Q: What does PBEsol on HSE06 geometries give for Li on Mg's site next to Ti on Mg's site in MgO [Fm-3m] (charge 0, spin 1/2, about Cs symmetry, nucleus: Mg with 6 O at 2.07 to 2.13 Å, 2.96 Å from the atom with the most spin, mean of 2 alike) (remark: the isotropic part lacks core polarization)?
A: The ²⁵Mg isotropic hyperfine coupling constant is -1.10 MHz and the anisotropic ²⁵Mg hyperfine coupling constant b (A∥ = a + 2b) is -0.18 MHz.